Computed values

- Si on Ga's site with added H near the interface of pseudomorphic Al0.25Ga0.75N on GaN(0001), 4.2 Å into the Al0.25Ga0.75N from interface 1, the Ga face, (0001), of GaN against Al0.25Ga0.75N: hybrid DFT (HSE06) (remark: one site in one model; a metastable level; the passivant doesn't stay bonded at the defect; this method missed its lab check) energy of the +1/0 transition level relative to the valence-band edge of GaN 1.37 eV
- amorphous mixed oxide of indium, gallium and zinc in the atomic proportions 1:3:6, hydroxyl's O at interstitial H (charge +1): HSE06 ΔSCF on r²SCAN geometries (remark: a learned potential made the glass; without the cell's charged background, about 0.2 eV higher per unit of positive charge; some sites aren't minima in HSE06; some sites include a lasting rearrangement of the glass) O 1s BE shift vs. the defect-free film's O mean (average of 31 sites) 1.47 eV, lowest of 31 site-resolved oxygen 1s binding-energy shifts, with the oxygen mean in the defect-free film taken as zero 0.47 eV, highest O 1s core-level shift among 31 sites, relative to the mean O 1s binding energy of the defect-free film 2.64 eV, mean O 1s binding-energy shift of the 7 sites coordinated by 1 Ga and 1 Zn, referenced to the mean for O in the defect-free film 1.54 eV, mean O 1s binding-energy shift of the 3 sites coordinated by 1 Ga and 2 Zn, referenced to the mean for O in the defect-free film 1.78 eV, mean O 1s binding-energy shift of the 3 sites coordinated by 1 In and 1 Zn, referenced to the mean for O in the defect-free film 1.01 eV
- a-InGaO (In:Ga = 1:5), O atom (neighbours Ga at 1.96 Å (which has 4 O), Ga at 1.97 Å (4 O), In at 2.18 Å (5 O), In at 2.38 Å (6 O); 2.25 Å from the defect) at an O vacancy (charge +2; the missing O was bonded to 1 In and 2 Ga; nearest metals Ga at 2.1 Å, In at 2.3 Å, Ga at 3.1 Å, Ga at 3.5 Å and In at 3.6 Å): LAK ΔSCF on r²SCAN geometries (remark: not checked against measurements; a learned potential made the glass; without the cell's charged background, about 0.2 eV higher per unit of positive charge) O 1s BE shift vs. mean O BE of the defect-free film 1.10 eV
- nickel monosilicide (NiSi) [Pnma], randomly distributed substitutional Ag on Ni sites, 6.2 per 100 lattice sites, or 12% of the Ni sites, atoms at rest, averaged over directions: PBEsol + Kubo-Greenwood (remark: the extrapolation to zero broadening is over 20% unsure) ρ0 10.0 μΩ-cm, residual resistivity per unit defect concentration 1.6 μΩ cm per % of sites
- a-InGaO (In:Ga = 1:1), Ga atom (neighbours O at 1.92, 1.94 and 2.05 Å; H at 1.70 Å; nearest metal Ga at 2.54 Å; 1.7 Å from the defect) at an O vacancy holding one H (charge -1; as H on metal; the missing O was bonded to 2 In and 2 Ga; nearest metals Ga at 1.9 Å, In at 2.1 Å, In at 2.2 Å, Ga at 2.3 Å and Ga at 3.6 Å): DFT (r2SCAN) (remark: not checked against measurements; a learned potential made the glass; metals trap two of the electrons, and in HSE06 such forms are almost never as stable as charge +1; without the cell's charged background, about 0.2 eV higher per unit of positive charge; with the core hole its sign may differ) Ga 1s binding energy shift in the initial-state approximation, relative to the Ga mean in the pristine film -0.09 eV, initial-state Ga 1s core-level shift (CLS) from the same atom's binding energy in the pristine structure 0.01 eV
- the reaction H2O* → OH* + H* on Ir(111) precovered with 2.9 PF3 per nm², 1.03 nm² cell: harmonic transition-state theory on rev-vdW-DF2 (remark: this method missed its lab check on clean surfaces' barriers) base-10 logarithm of the forward reaction rate constant in s⁻¹ at 200 °C 5.1, base-10 logarithm of the forward reaction rate constant in s⁻¹ at 300 °C 6.3, base-10 logarithm of the forward reaction rate constant in s⁻¹ at 400 °C 7.1, log10 kb (s⁻¹ per site, unit coverages) at 300 °C 8.8
- c-indium oxide, Mo replacing In adjacent to a F interstitial defect, charge +1, spin 1/2, on the In site with 6 O at a mean 2.19 Å, about C1 symmetry, nucleus: Mo with 6 O at 1.85 to 2.18 Å and 1 F at 2.07 Å, part of the defect and with the most spin: r²SCAN on HSE06 geometries atomic spin population (Voronoi partitioning) 0.813 electrons
- 4H-SiC [P63mc], Be on Si's site next to interstitial O, 4H polytype, charge 0, on the Si site with 4 C at 1.89 to 1.90 Å, atom: Be with 1 O at 1.50 Å and 2 C at 1.71 Å, part of the defect: PBEsol ΔSCF on r²SCAN geometries (remark: such values missed their lab check, which had only other elements) Be 1s binding energy minus that of beryllium substituting for silicon in charge state -2 1.57 eV